Calculated properties

Task: estimate the DD-PBE0 on HSE06 geometries result for a Mn dopant on an Al site in AlN (charge +2, spin 1, about C3v symmetry, nucleus: Al with 4 N at 1.86 to 2.00 Å, 3.1 Å from the atom with the most spin, mean of 3 alike).
Answer: ²⁷Al CQ 11.2 MHz and atomic spin population (Voronoi partitioning) 0.006 electrons